First-principles data

* WMnMoAl (No. 216): DFT-HSE06 K_0 190 GPa
* ScGa2N3 (No. 44), fixed ScIn2N3 cell: DFT-r2SCAN (remark: without LO-TO splitting) highest phonon wavenumber at q = 0 (without LO–TO splitting) 495 1/cm
* RuNi (No. 164): DFT-r2SCAN (ρλ)_ab 5.922 10⁻¹⁶ Ω m², product of resistivity and electron mean free path along the c direction 5.204 10⁻¹⁶ Ω m²
* TaWS3Te (No. 156), +1% axial strain in the [1-100] direction: AM05 D(E) averaged from about 0.2 eV below to about 0.2 eV above E_F 0.437 states/eV per atom
* Cd3Zn5S6Se2 (P3m1): DFT-PBEsol C13 44.37 GPa, C33 126.2 GPa, C44 18.91 GPa, VRH Poisson's ratio 0.340, longitudinal wave velocity of the polycrystalline aggregate 4.531 km/s, aggregate shear-wave velocity V_S 2.232 km/s
* LiBeAs (No. 186): DFT-PBEsol E_form -0.48 eV/atom
* Sc2TiS4 (No. 65): DFT-HSE06 E_form -1.94 eV/atom
* Y4MnFeZn2C2 (I4/mmm): DFT-r2SCAN (remark: doubtful) E_form -0.37 eV/atom
* Ce4Mn4SiGe3 (I4mm): MACE-MPA-0 (machine-learned potential) V/N 19.4 Å³/atom
* AuGaTe2 (No. 156): r2SCAN+rVV10 D(E) averaged from about 0.2 eV below to about 0.2 eV above E_F 0.605 states/eV per atom
* Ge5Si3 (No. 160), under uniaxial strain of +2.4% in the [11-20] direction, other dimensions fixed: GFN1-xTB (tight binding) min. optical phonon freq. at Γ (imag. as negative) 49.40 1/cm
* SrMg2AsP (No. 164), superlattice period 2 + 2: PET-MAD-S 1.6 (machine-learned potential) lattice thermal conductivity (κ_xx + κ_yy + κ_zz)/3 at room temperature 5.300 W/m-K, lattice thermal conductivity perpendicular to the c axis at room temperature 6.151 W/m-K, κ_L,c(300 K) 3.596 W/m-K, lattice thermal conductivity (κ_xx + κ_yy + κ_zz)/3 at room temperature with one isotope per element 5.369 W/m-K
* Ca3Zr2TiN6 (No. 12): DFT-r2SCAN V/N 12.7 Å³/atom
* hexagonal Pd2Ge (No. 189), applied [0001]–[11-20] shear of +3.6%: SevenNet-l3i5 (machine-learned potential) total energy per atom referenced to zero strain 2.900 meV per atom, τ_shear 1.664 GPa
* Ba2CN2BrCl (No. 8): DFT (LDA) Γ-point frequency of the computational cell's topmost phonon branch 2049 1/cm, excess enthalpy over a mechanical mixture of C2/m Ba2CN2Br2 and C2/m Ba2CN2Cl2 7.37 meV per atom
* In6GaAlP8 (No. 160): DFT-PBEsol C13 39.83 GPa, C33 135.4 GPa, C44 30.78 GPa, VRH Poisson's ratio 0.287, Vickers hardness (empirical model) 5.287 GPa, longitudinal wave velocity of the polycrystalline aggregate 5.126 km/s